{"formula": "Zr5VN6 (zirconium vanadium nitride)", "sg": "P-3m1, No. 164", "xc": "PET-OMAD-S (machine-learned potential)", "remark": "not the ground state", "shear modulus (Hill average) [GPa]": 131.3, "Young's modulus (Hill average) [GPa]": 335.1, "elastic constant C11 [GPa]": 404.9, "elastic constant C12 [GPa]": 149.2, "elastic constant C13 [GPa]": 189.0, "elastic constant C33 [GPa]": 377.9}